crystal; symmetry; case; theory; result
AlGa7Se5S3; P3m1; -; HSE06+D3; calculated E_g^dir 2.279 eV
MgPb3S4; P4/mmm; -; SCAN; calculated E_g^dir 0.596 eV
In2Al6As6BiSb; Cm; +4.5% shear strain between [100] and [010]; HSE06; "calculated E_g^dir 0.711 eV; strain-induced change in total energy 4.867 meV per atom; stress in shear 1.328 GPa"
Sn2SeTe; Cm; +1% uniaxial strain along [100]; HSE06; calculated E_g^dir 1.058 eV
Al2Li2SeTe3; C2; -; MS2; calculated E_g^dir 2.772 eV
Ca2LiNaBr6; R3; fixed NaLiCa2Cl6 cell; r²SCAN; calculated E_g^dir 5.759 eV
ZrS2; -; 2D sheet; rSCAN; calculated E_g^dir 2.009 eV
AgCuCdSiTe4; I-4; +1.6% biaxial strain in the (001) plane; HSE06; "calculated E_g^dir 1.067 eV; strain-induced change in total energy 2.602 meV per atom; half-trace of the in-plane stress tensor (compression negative) 0.837 GPa"
HfCu2SSe2; C2/m; -2.4% axial strain in the [010] direction; r²SCAN; calculated E_g^dir 0.717 eV
Rb2K2AgAuP2; Pm; +0.75% biaxial strain in the (010) plane; HSE06; "calculated E_g^dir 1.729 eV; strain-induced change in total energy 0.416 meV per atom; half-trace of the in-plane stress tensor (compression negative) 0.315 GPa"
LiNa2SbSe4; I-4; -; HSE06; "calculated E_g^dir 2.156 eV; hole effective mass (harmonic mean over directions) 0.928 m0"
C2H2N6O4; P21/c; -; HSE06+D3(BJ); calculated E_g^dir 4.987 eV